Calculated properties

Calculations on Co₈LaP₈Y₃ (P4/mmm) with r²SCAN yield a log moment slope with log volume of 0.81 and a hydrostatic bulk modulus of 140 GPa.
With r2SCAN+rVV10, we obtain for Cs₃PdS₂ (R3̄c) a formation energy of -0.96 eV/atom.
With HSE, we obtain for BrCl₃Cs₂Sn (I4mm) a computed band gap of 1.98 eV.
With r²SCAN, we obtain for AuHf₄Zn (P4/mmm) a unscreened plasma energy of free electrons of 3.43 eV, a least unscreened plasma energy over polarisations of 2.79 eV, a lowest plasmon of 15.73 eV, a sunlight absorbed by an opaque piece of 45 %, a daylight through a 10 nm film of 22 % and a width of hyperbolic range of 0.00 eV.